Calculated properties

When the initial uptake of bis(cyclopentadienyl)dimethylhafnium after the inhibitor acetic acid (100 Pa; a full layer wherever it stays) on bare W(110) versus amorphous Si3N4 with 4.3 NH2 and 4.3 NH per nm² (precursor at 10 Pa) is calculated with transition-state theory on rev-vdW-DF2//r2SCAN+rVV10 (no better than guessing on published processes) (remark: this method missed its lab check on sticking probabilities; first steps on ideal surfaces, not a film's selectivity; one patch of a glass that a learned potential made; the slab has a lower form; this approach missed its lab check on selectivity; uptake on Si3N4 is rough; uptake on W(110) may be too low), the log10 of the ratio of the uptake rate on W(110) to that on Si3N4 at 150 °C is -66.5, the log10 of the ratio of the uptake rate on W(110) to that on Si3N4 at 250 °C is -54.0 and the log10 of the ratio of the uptake rate on W(110) to that on Si3N4 at 350 °C is -45.5.

When an O atom (in CH3O3S; bonded to S, and to Si of the surface) of the adsorbed product of the step OH* + MeSO3H → O3SMe* + H2O on amorphous SiO2 surface at a coverage of 4.1 OH per nm² (coverage 0.69 per nm²) is calculated with r2SCAN ΔSCF on r2SCAN+rVV10 geometries (remark: not checked against measurements; one small patch, and a learned potential made the glass; the surface is metastable, as it has a lower form; the product may have lower forms), the chemical shift ΔEb of the O 1s photoelectron line against S-bonded O in methanesulphonic acid vapour is 1.05 eV, the initial-state part of the O 1s shift (relative to O bonded to S in gaseous MeSO3H) is 2.08 eV and the final-state (screening) part of the O 1s shift (relative to O bonded to S in gaseous MeSO3H) is -1.03 eV.